Simulation summary

[r2SCAN ΔSCF on r2SCAN+rVV10 geometries] amorphous InGaZnO4 surface at a coverage of 6.9 OH per nm², Cl atom (in Cl2HOTi; bonded to Ti; one of 2 alike) of the adsorbed product of the step O-TiCl3* + H2O → O-TiCl2(OH)* + HCl (earlier: TiCl4 binds at O-H and loses Cl as HCl), θ = 0.86 nm⁻² (remark: not checked against measurements; one small patch, and a learned potential made the glass; the surface is metastable, as it has a lower form; the product may have lower forms): core-level Cl 2p3/2 binding-energy shift (relative to Cl bonded to Ti in gaseous TiCl4) = -2.57 eV, initial-state part of the Cl 2p3/2 shift (relative to Cl bonded to Ti in gaseous TiCl4) = -1.74 eV, final-state (screening) part of the Cl 2p3/2 shift (relative to Cl bonded to Ti in gaseous TiCl4) = -0.83 eV
[RPBE on r2SCAN geometries] TiSi (Pnma, #62), Ag substitutional on Ti (Ag_Ti), chemical potentials bounded by the elemental phases or spontaneous vacancy formation, competing compounds not considered (remark: not checked against measurements): solution energy (Ti-rich, Ag from bulk Ag) = 3.25 eV, solution energy (Si-rich, Ag from bulk Ag) = 1.77 eV
[DD-r2SCAN] GaN, H–F complex (H_i–F_i), spin state with total moment 0 μB for defect charge +2 and 1 μB for defect charge +1 (remark: the same atoms are lower as another defect; it has rearranged away from the named sites; one vibration describes it poorly; such values missed their lab check): effective phonon energy (charge +2, along the +2/+1 configuration coordinate) = 47 meV, effective phonon energy (charge +1, along the +2/+1 configuration coordinate) = 33 meV
[rev-vdW-DF2] the reaction SiHCl3* → SiHCl2* + Cl* on Ru/Si-terminated CsCl-type RuSi(110) precovered with 16.5 Ru per nm², 0.97 nm² cell (remark: this method missed its lab check on clean surfaces' barriers; the program warned about an electronic state; the saddle is mainly another motion than the bond's breaking; the clean surface's value is doubtful; further bonds break past the saddle): energy of the transition state less that on the clean surface, both relative to the gas = -0.84 eV
[harmonic transition-state theory on r2SCAN+rVV10//rev-vdW-DF2] ScCl3* → ScCl2* + Cl* on Al/Sc-terminated Al3Sc(111) with 3.4 preadsorbed CH3CH(CH2)CH3 per nm², 1.16 nm² of surface per periodic cell (remark: the same calculation in rev-vdW-DF2 missed its lab check on clean surfaces' barriers; the layer rearranges into a higher form than its reference, and a lower one may exist; the saddle has no imaginary mode on a rigid slab; may be too fast, as any rise to the separated fragments isn't counted): log10 of the forward rate constant in s⁻¹ (200 °C) = 6.2, log10 of the forward rate constant in s⁻¹ (300 °C) = 7.3, log10 of the forward rate constant in s⁻¹ (400 °C) = 8.1
[r2SCAN+rVV10] 4H-SiC(0001) with one H per top Si atom, after an uptake of 6.1 HCl nm⁻², simulation cell with a 0.98 nm² cross-section parallel to the surface (remark: a rebuilt layer, which a real surface needn't reach; on the hexagonally stacked one of this polytype's two terraces): mean Bader charge before the modification (surface Si bonded to 1 H of the added atoms) = 2.88 e, mean Bader charge after the modification (surface Si bonded to 1 H of the added atoms) = 2.85 e, mean length of the intact back bonds to C before the modification (surface Si bonded to 1 H of the added atoms) = 1.884 Å, mean length of the intact back bonds to C after the modification (surface Si bonded to 1 H of the added atoms) = 1.874 Å
[HSE06 ΔSCF on r2SCAN geometries] amorphous indium zinc oxide with an atomic In:Zn ratio of 5:1, In atom (neighbours O at 2.03, 2.18, 2.22, 2.24, 2.24 and 2.32 Å; nearest metal In at 3.19 Å; 2.56 Å from the defect) at interstitial H (charge +1; as a hydroxyl; nearest metals Zn at 2.5 Å, In at 2.6 Å, In at 2.7 Å, In at 2.9 Å and In at 3.1 Å) (remark: not checked against measurements; a learned potential made the glass; without the cell's charged background, about 0.2 eV higher per unit of positive charge): core-level In 3d binding-energy shift (relative to its element's mean in the defect-free film) = -0.18 eV
[r2SCAN+rVV10 on r2SCAN geometries] hydroxylated α-Al2O3(0001), with 5.1 terminal OH and 5.1 bridging OH per nm², recoil ejection of Al(OH) from the surface, kick along the outward normal to the group Al(OH) as a whole, which has 3 Al-O bonds to the surface and whose Al lies 2.31 Å below the highest atom, 1.37 nm² cell at 0 K (remark: not checked against measurements): frozen-atom removal energy (to take neutral Al(OH) far away with every atom frozen) = 11.31 eV
[rev-vdW-DF2 with spin-orbit coupling] AbbA–BccB–CbbC–BaaB-stacked 4L GaS, site order: bottom to top, uppercase = anion (remark: not checked against measurements): valence band maximum relative to the vacuum above (at 0.07 of the way from Γ to K) = -5.929 eV, share of the valence band maximum on layer 1 from the bottom = 13 %, share of the valence band maximum on layer 2 from the bottom = 35 %, share of the valence band maximum on layer 3 from the bottom = 37 %, share of the valence band maximum on layer 4 from the bottom = 15 %, conduction band minimum relative to the vacuum above (at Γ) = -4.189 eV
[r²SCAN] non-crystalline In–Ga–Zn oxide with [In]:[Ga]:[Zn] = 2:3:1, O atom (bonded to 1 In, 1 Ga and 1 Zn; 3.54 Å from the defect) at interstitial H (charge -1; as a hydroxyl; nearest metals Zn at 2.4 Å, Ga at 2.6 Å, In at 2.7 Å, In at 2.8 Å and Ga at 3.0 Å) (remark: such values missed their lab check; a learned potential made the glass; it may ionize in a larger cell; metals trap two of the electrons, and in HSE06 such forms are almost never as stable as charge +1): quadrupole coupling C_Q of ¹⁷O = 3.78 MHz, field-gradient asymmetry η = 0.87
[optB88-vdW//rev-vdW-DF2] reaction (MeCp)* → cyclo[C(CH2)CHCHCHCH]* + H* on Hf/N-terminated HfN(100) (remark: the same calculation in rev-vdW-DF2 missed its lab check): activation barrier from the adsorbed reactant = 1.11 eV
[DD-RSH-CAM] rhombohedral Bi2Te3, W substitutional on Bi (W_Bi): distance from the W atom to its nearest neighbour, Te (charge +1) = 2.75 Å, displacement of the W atom from the lattice site (charge +1) = 0.22 Å, distance from the W atom to its nearest neighbour, Te (charge 0) = 2.81 Å, displacement of the W atom from the lattice site (charge 0) = 0.26 Å
[HSE06-D3(BJ)//r2SCAN+rVV10 with a CCSD(T) cluster correction] Si(111) with every top Si atom bearing a single H, etch step (*Si)SiHF2 + H(g) → *Si• + SiH2F2(g) (H• breaking the last Si-Si back bond), simulation cell with a 1.15 nm² cross-section parallel to the surface (remark: this method missed its lab check on barriers; no saddle was found; semilocal DFT tends to lower or remove radicals' barriers): overall barrier (largest rise from any state to a later one, desorption included) = 0.22 eV
[dielectric-dependent range-separated hybrid r2SCAN] Nb-for-Pd substitution in suspended single-layer penta-PdSe2 (remark: such values missed their lab check): transition level above valence band (+1/0) = 0.76 eV, transition level below conduction band (+1/0) = 2.04 eV, transition level relative to the vacuum level (+1/0) = -5.54 eV
[r²SCAN] ZnO, S–Ag complex (S_O–Ag_Zn), charge 0, nearly C3v symmetry, local vibrational mode: the highest of 3, mainly a stretch of Ag-S, in a phonon gap: share of the mode's kinetic energy (on the defect's S) = 0.77, share of the mode's kinetic energy (on an Ag 2.34 Å from the defect's S) = 0.10, share of the mode's kinetic energy (on a Zn 2.26 Å from the defect's S, the higher in share of 2 such) = 0.04, share of the mode's kinetic energy (on a Zn 2.26 Å from the defect's S, the lower in share of 2 such) = 0.03, angle of the motion from the c axis (for the defect's S) = 8 degrees
[B3LYP-D4/C-PCM] second transition state in the aqueous cleavage of the Si-O bond of Si(OH)3-OC(O)CH3 (a cluster model of deposited SiO2) by HF with H3O⁺, 3 further explicit waters, etchant at 1 mol/L, its parts already together, associative path; at this point: Si-O breaks: Si-O distance (bond to the leaving group) = 2.191 Å, magnitude of the imaginary frequency = 116 cm-1
[ωB97X-D3(BJ)] reactant-side complex (gas-phase protolysis, In(CH3)3 + CH3SH → In(CH3S)(CH3)2 + CH4), multiplicity = 1: H-C distance (bond that the reaction forms) = 3.40 Å, H-C Mayer bond order (bond that the reaction forms) = 0.00
[HSE06] AlN, Zn–Mg complex (Zn_Al–Mg_Al), charge 0, spin 1, about Cs symmetry, nucleus: Al with 4 N at 1.84 to 1.92 Å, 3.84 Å from the atom with the most spin, mean of 2 alike: quadrupole coupling eQVzz/h of ²⁷Al = 5.67 MHz, field-gradient asymmetry η = 0.42, net spin on the atom (in its Voronoi cell) = -0.002 electrons, net s spin on the atom (in its PAW sphere) = -0.003 electrons, net p spin on the atom (in its PAW sphere) = -0.004 electrons, net d spin on the atom (in its PAW sphere) = 0.004 electrons
[RPBE//rev-vdW-DF2] Ru(chd) adsorbed on Ru(10-15) precovered with 11.8 O per nm², 1.35 nm² cell, chd: 1,3-cyclohexadiene (remark: the same calculation in rev-vdW-DF2 missed its lab check on clean surfaces; the layer rearranges into a higher form than its reference, and a lower one may exist; the search may have missed a lower arrangement of the layer; it binds differently on the clean surface): change in adsorption energy from the clean surface (positive if weaker) = 1.71 eV
[RPBE on r2SCAN geometries] AlAs (F-43m, #216), aluminum recoil atom, 9.95 eV PKA bonded to 4 As, 144-atom supercell, 0 K, recoil along [0.34 0.92 -1], 49° from the direction to a bonded neighbor, impact parameter 1.0 Å relative to the Al atom 3.9 Å ahead, single trajectory (remark: not checked against measurements): potential energy over the perfect crystal's (at the trajectory's highest frame) = 7.47 eV
[r2SCAN+rVV10//rev-vdW-DF2] gaseous AgC5F6HN2 in the saturated vapor over solid Ag3(C5HF6N2)3 (C5HF6N2 has SMILES FC(F)(F)c1cc(C(F)(F)F)[n-]n1), molecular solid, space group P-1, 2 f.u. per primitive cell, ordered approximation to the disordered crystal (remark: the same calculation in rev-vdW-DF2 missed its lab check on differences between like compounds; melting and decomposition are ignored; a very soft mode may overstate the entropy and pressure): mole fraction (at the temperature where the vapor pressure is 1 Torr) = 1.1e-10
[ωB97M-V/SMD//B3LYP-D4] Ti-N scission by H3PO4 at an oxidized Ti nitride surface (aqueous, cluster model Ti(OH)3-NHTi(OH)3), 3 additional explicit waters, etchant concentration 1 mol/L, via initial coordination of the entering group to the metal (remark: this method missed its lab check; includes the metal's uptake of water; the metal may hold too few waters; forms with a further bridge, which can be much lower, were left out): electronic energy of the reactant complex relative to the separated reactants = -145.9 kJ/mol, electronic energy of the first transition state relative to the separated reactants (Ti-O forms) = -129.7 kJ/mol, electronic energy of the intermediate relative to the separated reactants (with the bond whole and a new group other than water on the metal) = -172.0 kJ/mol, electronic energy of the product complex relative to the separated reactants = -204.5 kJ/mol
[r²SCAN] near-interface W_Si in the SiO2/Si3N4 system, 1.2 Å from interface 2 in a-SiO2, coordinated by 1 N and 3 O (remark: one site in one model; shallow levels aren't counted; includes a wider rearrangement of the stack): stable charge with the Fermi level at the VBM of amorphous Si3N4 = 1 e, stable charge with the Fermi level at the CBM of amorphous Si3N4 = -2 e
[r²SCAN] monoclinic ZrO2 (P21/c), Si on Zr's site next to Ti on Zr's site, charge 0 (remark: such values missed their lab check, which had only other elements): initial-state Zr 3d binding-energy shift from the perfect crystal (one atom 3.2 Å from the defect's centre) = 0.17 eV, initial-state Zr 3d binding-energy shift from the perfect crystal (one atom 4.3 Å from the defect's centre) = 0.05 eV
[HSE06 on r2SCAN geometries] amorphous In-Ga oxide (In:Ga = 1:2), In atom (bonded to 5 O; 3.99 Å from the defect) at an O vacancy holding one H (charge +1; as H on metal; the missing O was bonded to 3 Ga; nearest metals Ga at 1.6 Å, Ga at 2.8 Å, Ga at 2.9 Å, In at 3.1 Å and Ga at 3.5 Å) (remark: such values missed their lab check, which had only other elements; a learned potential made the glass; the sign means little, as η is near 1): quadrupole coupling C_Q of ¹¹⁵In = 319 MHz
[rev-vdW-DF2] clean MgO(100), ordered monolayer of the carboxylic acid C13H26O2 (R-COOH → RCOO* + H*, R = dodecyl, H* on a surface anion), 3.79 molecules per square nanometre, with 1 in the computational cell: number of gauche bonds in the tails = 0 per cell, mean number of bonds to the surface = 2 per molecule, mean bond length from the molecule's O to the surface's Mg = 2.06 Å
[LAK with a full core hole on r2SCAN geometries] amorphous indium zinc oxide with an atomic In:Zn ratio of 1:1, O atom (of a hydroxyl; neighbours Zn at 1.90 Å (which has 4 O), Zn at 2.03 Å (4 O), In at 2.35 Å (5 O); H at 1.002 Å; 1.0 Å from the defect) at interstitial H (charge +1; as a hydroxyl; nearest metals Zn at 2.5 Å, Zn at 2.5 Å, In at 2.7 Å, In at 3.0 Å and In at 3.0 Å) (remark: such values missed their lab check; a learned potential made the glass): shift of the onset of the O K-edge absorption (relative to the same atom without the defect) = 2.36 eV, shift of the centroid of the O K-edge absorption (relative to the same atom without the defect) = 1.11 eV
[r²SCAN] polar orthorhombic (Pca21) Hf0.75Zr0.25O2 with Si on 6.25% of the cation sites, stress-free, one quasi-random Hf23Zr7Si2O64 cell, lowest unconstrained path found for polarization reversal in 32 formula units (remark: not checked against measurements; the path passes a structure below both polar states): switching barrier = 2.5 meV per formula unit
[r2SCAN on HSE06 geometries] h-BN (P6_3/mmc, #194), Si–B complex (Si_B–B_N), at the measured lattice, charge 0, spin 1/2, about Cs symmetry, nucleus: N with 3 B at 1.45 to 1.46 Å, 3.18 Å from the atom with the most spin: quadrupole coupling eQVzz/h of ¹⁴N = -0.16 MHz, net spin on the atom (in its Voronoi cell) = 0.017 electrons
[TASK] oxygen-vacancy–sulfur complex near the interface of o-Hf0.5Zr0.5O2(100) grown on a-SiO2, at a depth of 0.3 Å in orthorhombic Hf0.5Zr0.5O2, measured from interface 1 (remark: one site in one model; the same calculation in HSE06 missed its lab check): transition level above valence band of orthorhombic Hf0.5Zr0.5O2 (+2/0) = 2.01 eV, transition level above valence band of orthorhombic Hf0.5Zr0.5O2 (0/-1) = 4.97 eV
[PBEsol on r2SCAN geometries] interstitial Rh in amorphous Hf2Si2O5N2, total cell charge 0, mean over cells of the lowest-energy site (remark: not checked against measurements; a learned potential made the glass): solution energy (against bulk Rh) = 2.19 eV, solution energy (against a free Rh atom) = -4.48 eV
[harmonic transition-state theory on optB88-vdW//rev-vdW-DF2] reaction Mo((CH3)3CNH)((CH3)3CN)N* → Mo((CH3)3CN)N* + (CH3)3CNH* on Mo/N-terminated β-Mo2N(001) (remark: the same calculation in rev-vdW-DF2 missed its lab check on barriers): log10 of the forward rate constant in s⁻¹ (200 °C) = 2.1, log10 of the forward rate constant in s⁻¹ (300 °C) = 3.9, log10 of the forward rate constant in s⁻¹ (400 °C) = 5.3